{"formula": "a-InGaZnO (In:Ga:Zn = 5:1:6)", "case": "O atom (bonded to 2 In and 2 Zn; 3.29 Å from the defect) at an O vacancy (charge 0; the missing O was bonded to 2 In and 2 Zn; nearest metals In at 1.6 Å, In at 1.9 Å, Zn at 2.3 Å, Zn at 2.7 Å and Zn at 2.9 Å)", "xc": "r2SCAN meta-GGA", "remark": "such values missed their lab check; a learned potential made the glass", "¹⁷O quadrupole coupling constant (C_Q) [MHz]": -2.08, "quadrupolar asymmetry": 0.36}
{"formula": "a-InGaZnO (In:Ga:Zn = 4:1:1)", "case": "O atom (bonded to 1 In and 2 Ga; 3.31 Å from the defect) at interstitial H (charge +1; as a hydroxyl; nearest metals Zn at 2.3 Å, Ga at 2.5 Å, In at 2.6 Å, In at 3.4 Å and In at 3.4 Å)", "xc": "LAK on r2SCAN geometries", "remark": "such values missed their lab check; a learned potential made the glass; includes a lasting rearrangement of the glass", "¹⁷O quadrupole coupling constant (C_Q) [MHz]": 3.94}
{"formula": "amorphous In-Ga oxide (In:Ga = 2:1)", "case": "O atom (bonded to 4 In at 2.13 to 2.32 Å) (the higher in coupling of 2 such), defect-free, quenched sample 3", "xc": "r2SCAN with semicore states", "remark": "such values missed their lab check; a learned potential made the glass", "¹⁷O quadrupole coupling constant (C_Q) [MHz]": 3.15}
{"formula": "a-InGaZnO (In:Ga:Zn = 3:2:1)", "case": "O atom (bonded to 2 In, 1 Ga and 1 Zn; to 2 In and 1 Ga without the defect; 2.81 Å from the defect) at an O vacancy with one H 6.8 Å away (charge +1; as H on metal; the missing O was bonded to 2 In, 1 Ga and 1 Zn; the metals nearest to the vacant site are Zn at 1.9 Å, In at 1.9 Å, Ga at 2.3 Å, In at 2.5 Å and In at 3.4 Å)", "xc": "LAK on r2SCAN geometries", "remark": "such values missed their lab check; a learned potential made the glass; includes a lasting rearrangement of the glass", "¹⁷O quadrupole coupling constant (C_Q) [MHz]": -2.80}
{"formula": "amorphous gallium zinc oxide with an atomic Ga:Zn ratio of 1:1", "case": "O atom (bonded to 2 Ga and 2 Zn; to 1 Ga and 2 Zn without the defect; 1.99 Å from the defect) at an O vacancy holding two H (charge +2; as one H on metal and a hydroxyl; the missing O was bonded to 2 Ga and 1 Zn; nearest metals Ga at 1.5 Å, Zn at 2.4 Å, Ga at 2.5 Å, Zn at 3.1 Å and Zn at 3.3 Å)", "xc": "r2SCAN meta-GGA", "remark": "such values missed their lab check; a learned potential made the glass", "¹⁷O quadrupole coupling constant (C_Q) [MHz]": -1.77, "quadrupolar asymmetry": 0.75}
{"formula": "a-InGaZnO (In:Ga:Zn = 1:2:1)", "case": "O atom (of a hydroxyl; neighbours Ga at 1.96 Å (which has 5 O), Zn at 2.06 Å (3 O); H at 0.969 Å; 0.97 Å from the defect) at interstitial H (charge -1; as a hydroxyl; nearest metals Zn at 2.5 Å, Ga at 2.5 Å, Ga at 2.6 Å, Zn at 2.9 Å and Ga at 3.1 Å)", "xc": "HSE06 on r2SCAN geometries", "remark": "such values missed their lab check; a learned potential made the glass; it may ionize in a larger cell; metals trap two of the electrons, and in HSE06 such forms are almost never as stable as charge +1; includes a lasting rearrangement of the glass; the sign means little, as η is near 1", "¹⁷O quadrupole coupling constant (C_Q) [MHz]": -6.17, "quadrupolar asymmetry": 0.93}
{"formula": "amorphous indium gallium oxide with an atomic In:Ga ratio of 3:1", "case": "O atom (bonded to 3 In and 1 Ga; 3.48 Å from the defect) at interstitial H (charge -1; as H on metal; nearest metals In at 1.8 Å, In at 1.9 Å, In at 2.9 Å, In at 3.2 Å and In at 3.3 Å)", "xc": "LAK on r2SCAN geometries", "remark": "such values missed their lab check; a learned potential made the glass; usually not the lowest form at this charge", "¹⁷O quadrupole coupling constant (C_Q) [MHz]": 1.49}
{"formula": "a-InGaZnO (In:Ga:Zn = 3:1:1)", "case": "O atom (bonded to 3 In; 3.19 Å from the defect) at interstitial H (charge -1; as H on metal; nearest metals Zn at 1.6 Å, In at 1.9 Å, In at 3.0 Å, In at 3.4 Å and In at 3.5 Å)", "xc": "LAK on r2SCAN geometries", "remark": "such values missed their lab check; a learned potential made the glass; usually not the lowest form at this charge", "¹⁷O quadrupole coupling constant (C_Q) [MHz]": 3.47}
{"formula": "a-InGaZnO (In:Ga:Zn = 2:1:2)", "case": "O atom (neighbours Ga at 1.85 Å (which has 4 O), Zn at 1.86 Å (3 O), Zn at 1.92 Å (4 O); 3.38 Å from the defect) at an O vacancy holding one H (charge +1; as H on metal; the missing O was bonded to 2 In and 1 Zn; nearest metals In at 2.1 Å, Zn at 2.5 Å, Zn at 2.6 Å, In at 2.7 Å and Zn at 3.2 Å)", "xc": "r2SCAN meta-GGA", "remark": "such values missed their lab check; a learned potential made the glass", "¹⁷O quadrupole coupling constant (C_Q) [MHz]": 4.46, "quadrupolar asymmetry": 0.34}
{"formula": "Ga2O3 (amorphous)", "case": "O atom (bonded to 3 Ga; 2.65 Å from the defect) at an O vacancy holding two H (charge 0; as two H on metals; the missing O was bonded to 3 Ga; nearest metals Ga at 1.6 Å, Ga at 2.0 Å, Ga at 2.1 Å, Ga at 3.0 Å and Ga at 3.6 Å)", "xc": "LAK on r2SCAN geometries", "remark": "such values missed their lab check; a learned potential made the glass", "¹⁷O quadrupole coupling constant (C_Q) [MHz]": 5.64}
{"formula": "amorphous gallium zinc oxide with an atomic Ga:Zn ratio of 1:5", "case": "O atom (bonded to 4 Zn; 3.86 Å from the defect) at an O vacancy holding one H (charge +1; as H on metal; the missing O was bonded to 5 Zn; nearest metals Zn at 2.1 Å, Zn at 2.1 Å, Zn at 2.4 Å, Zn at 2.4 Å and Zn at 2.8 Å)", "xc": "HSE06 on r2SCAN geometries", "remark": "such values missed their lab check; a learned potential made the glass", "¹⁷O quadrupole coupling constant (C_Q) [MHz]": 2.57}
{"formula": "a-InGaZnO (In:Ga:Zn = 5:1:3)", "case": "O atom (bonded to 3 In; 3.35 Å from the defect) at interstitial H (charge +1; as a hydroxyl; nearest metals In at 2.5 Å, In at 2.6 Å, Zn at 2.6 Å, In at 2.7 Å and Zn at 2.7 Å)", "xc": "LAK on r2SCAN geometries", "remark": "such values missed their lab check; a learned potential made the glass", "¹⁷O quadrupole coupling constant (C_Q) [MHz]": 4.14}